{"formula": "amorphous HfO2 with 6.7 OH per 100 Å² of surface", "case": "reaction O-H* + Hf(OiPr)4 → O-Hf(OiPr)3* + iPrOH (Hf(OiPr)4 = tetraisopropoxohafnium) at a full inhibitor layer of (dimethylamino)trimethylsilane (bound by SiMe3(NMe2) + H* → SiC3H9* + C2H7N; 2.5 per nm²), less one molecule per cell,, in-plane cell area 1.19 nm², pressure of the gas 10 Pa", "xc": "transition-state theory on r2SCAN+rVV10", "remark": "not checked against measurements; one patch of a glass that a learned potential made; with estimated vibrations", "log10 of the prefactor of the reaction from the adsorbed state in s⁻¹ (250 °C)": 9.1, "log10 of the rate constant of the reaction from the adsorbed state in s⁻¹ (250 °C)": 9.7}